Crystal & System & Theory & Result \\
\hline
INT2 for Ga–As cleavage by H3PO4 in the GaAs cluster model Ga(OH)2(H2O)-AsH2 in aqueous solution & 6 further explicit waters, etchant at 1 mol/L, a path on which the metal first binds the new group; at this point: with the bond whole and a new group other than water on the metal & ωB97M-V/SMD//B3LYP-D4 & Wiberg bond index (WBI) for the Ga-As bond to the departing group 0.52; intrinsic atomic orbital (IAO) charge of the departing arsenic 0.34 e \\
second intermediate (Int2) for HF2⁻ attack on Ga(OH)2(H2O)-AsH2 (a cluster representing GaAs) leading to Ga–As bond rupture in water & 3 further explicit waters, etchant at 1 mol/L, a path on which the metal first binds the new group; at this point: with the bond whole and a new group other than water on the metal & ωB97M-V/SMD//B3LYP-D4 & Wiberg bond index (WBI) for the Ga-As bond to the departing group 0.37; intrinsic atomic orbital (IAO) charge of the departing arsenic 0.27 e; new-bond Ga–F Wiberg index 0.45 \\